Q: What does HSE06 on r2SCAN+rVV10 geometries give for vacancy-compensated Ag-doped HfO2 in the antipolar Pbca structure, 6.25% Ag on cation sites, 4.69% V_O on O sites (zero pressure, one Hf30Ag2O61 SQS) (remark: not checked against measurements)?
A: The top of the occupied states relative to that of the polar Pca2_1 phase, anion-aligned is -0.12 eV and the conduction band edge relative to that of the polar Pca21 phase, with levels aligned at the anions is -0.04 eV.

Q: What does HSE06 on r2SCAN+rVV10 geometries give for tetragonal (P42/nmc) Hf0.5Zr0.5O2 with Tb on 18.8% of the cation sites and compensating vacancies on 4.69% of the O sites (stress-free, one quasi-random Hf13Zr13Tb6O61 cell) (remark: not checked against measurements; the polar phase is strongly distorted; a more distorted form of the stress-free polar phase is lower; the tetragonal cell is distorted, and is tetragonal only on average; nearer to cubic than to tetragonal; 4f levels left out)?
A: The top of the occupied states relative to that of the polar Pca2_1 phase, anion-aligned is -0.02 eV and the conduction band edge relative to that of the polar Pca21 phase, with levels aligned at the anions is 0.24 eV.